According to DFT-HSE06, interstitial H near the interface of amorphous Al2O3 on amorphous InGa3Zn2O8 (1.4 Å into the amorphous InGa3Zn2O8 from interface 2, bonded to 1 O at charge +1, bonded to 2 Ga at charge -1) (remark: one site in one model; one charge is only metastable; the glass itself may hold the carrier; this method missed its lab check) has a thermodynamic transition level ε(+1/-1) relative to the valence band maximum of amorphous InGa$_{3}$Zn$_{2}$O$_{8}$ of 3.67 eV, a CTL (+1/-1) depth below the a-InGa$_{3}$Zn$_{2}$O$_{8}$ CBM of -0.81 eV, a thermodynamic transition level ε(+1/-1) relative to the valence band maximum of amorphous Al$_{2}$O$_{3}$ of 3.29 eV and a CTL (+1/-1) depth below the a-Al$_{2}$O$_{3}$ CBM of 2.15 eV.

At the DFT-r2SCAN level, oxygen vacancy near the a-HfO$_{2}$/a-InGa$_{3}$Zn$_{2}$O$_{8}$ interface (a-InGa$_{3}$Zn$_{2}$O$_{8}$ side of interface 1, d = 6.3 Å) (remark: one site in one model; a metastable level in HSE06; the glass itself may hold the carrier; the same calculation in HSE06 missed its lab check) shows a thermodynamic transition level ε(+1/0) relative to the valence band maximum of amorphous InGa$_{3}$Zn$_{2}$O$_{8}$ of 0.59 eV.